Simulation summary

At the PBE0-D3(BJ) level, the gas-phase reaction ZrH4 → ZrH3 + H (remark: not checked against measurements) shows a bond dissociation enthalpy at 298 K of 291.1 kJ mol⁻¹ and a reaction entropy at 298 K and 1 bar of 127 J/(mol K).
According to PBE0-D3(BJ), the gas-phase reaction TaF3Cl2 → TaF2Cl2 + F has a bond dissociation enthalpy at 298 K of 538.1 kJ mol⁻¹ and a reaction entropy at 298 K and 1 bar of 146 J/(mol K).
At the PBE0-D3(BJ) level, the gas-phase reaction ZnEt2(NH3) → ZnEt2 + NH3 (remark: not checked against measurements) shows a bond dissociation enthalpy at 298 K of 31.1 kJ mol⁻¹ and a reaction entropy at 298 K and 1 bar of 135 J/(mol K).
At the ωB97M(2)//PBE0-D3(BJ) level, the gas-phase reaction Mo(EtCp)(CO)2(NO) → Mo(CO)2(NO) + EtCp (remark: not checked against measurements; far from the other functionals) shows a bond dissociation enthalpy at 298 K of 537.6 kJ mol⁻¹.
According to PBE0-D3(BJ), the gas-phase reaction AlMe2(vinyl) → AlMe2 + vinyl (remark: not checked against measurements) has a bond dissociation enthalpy at 298 K of 366.2 kJ mol⁻¹ and a reaction entropy at 298 K and 1 bar of 163 J/(mol K).
At the PBE0-D3(BJ) level, the gas-phase reaction AlF3(NCMe) → AlF3 + MeCN (NCMe: acetonitrile) (remark: this method missed its lab check) shows a bond dissociation enthalpy at 298 K of 132.0 kJ mol⁻¹ and a reaction entropy at 298 K and 1 bar of 136 J/(mol K).
At the ωB97M(2)//PBE0-D3(BJ) level, the gas-phase reaction Ir(thd)(cod) → Ir(thd) + cod (cod: 1,5-cyclooctadiene, thd: 2,2,6,6-tetramethyl-3,5-heptanedionato) (remark: not checked against measurements) shows a bond dissociation enthalpy at 298 K of 516.5 kJ mol⁻¹.
At the r2SCAN-D4//PBE0-D3(BJ) level, the gas-phase reaction SH → S + H (remark: not checked against measurements) shows a bond dissociation enthalpy at 298 K of 359.3 kJ mol⁻¹.
At the ωB97M-V//PBE0-D3(BJ) level, the gas-phase reaction Si(OMe)3(OiPr) → Si(OMe)2(OiPr) + OMe (remark: not checked against measurements) shows a bond dissociation enthalpy at 298 K of 521.2 kJ mol⁻¹, a G(products) − G(reactants) at 298 K and 1 bar of 466 kJ mol⁻¹, a G(products) − G(reactants) at 500 K and 1 bar of 427 kJ mol⁻¹ and a G(products) − G(reactants) at 700 K and 1 bar of 389 kJ mol⁻¹.
At the r2SCAN-D4//PBE0-D3(BJ) level, the gas-phase reaction Cu(acac) → Cu + acac (acac: acetylacetonato) (remark: not checked against measurements) shows a bond dissociation enthalpy at 298 K of 342.8 kJ mol⁻¹.
According to PBE0-D3(BJ), the gas-phase reaction ZnMe2(thf) → ZnMe2 + THF (thf: tetrahydrofuran) (remark: not checked against measurements) has a bond dissociation enthalpy at 298 K of 24.2 kJ mol⁻¹ and a reaction entropy at 298 K and 1 bar of 144 J/(mol K).
According to PBE0-D3(BJ), the gas-phase reaction AuBr → Au + Br (remark: not checked against measurements) has a bond dissociation enthalpy at 298 K of 253.7 kJ mol⁻¹ and a reaction entropy at 298 K and 1 bar of 93 J/(mol K).
According to ωB97M-V//PBE0-D3(BJ), the gas-phase reaction B(CF3)Cl2 → B(CF3)Cl + Cl (remark: not checked against measurements) has a bond dissociation enthalpy at 298 K of 518.6 kJ mol⁻¹, a G(products) − G(reactants) at 298 K and 1 bar of 476 kJ mol⁻¹, a G(products) − G(reactants) at 500 K and 1 bar of 447 kJ mol⁻¹ and a G(products) − G(reactants) at 700 K and 1 bar of 418 kJ mol⁻¹.
At the r2SCAN-D4//PBE0-D3(BJ) level, the gas-phase reaction Se(OMe)2 → Se(OMe) + OMe (remark: not checked against measurements) shows a bond dissociation enthalpy at 298 K of 221.5 kJ mol⁻¹.
According to CCSD(T)//PBE0-D3(BJ), the gas-phase reaction GeMe2(NMe2)2 → GeMe2(NMe2) + NMe2 (remark: not checked against measurements) has a bond dissociation enthalpy at 298 K of 316.4 kJ mol⁻¹.
According to CCSD(T)//PBE0-D3(BJ), the gas-phase reaction GeMe2F2 → GeMeF2 + Me has a bond dissociation enthalpy at 298 K of 351.3 kJ mol⁻¹.